Simulation summary

Task: estimate the PBE result for Li₂SrGeS₄ (I4̄2m) ((001) in-plane biaxial strain of -0.8%).
Answer: effective mass of electrons 0.42 m0